DFT results

## AlAgZr, (001)-oriented film, around 11 Å in thickness, indices relative to the ordered structure's axes, outermost Ag exchanged for Cu
GGA-PBEsol results
density of states within about 0.2 eV of the Fermi energy: 0.632 states/eV per atom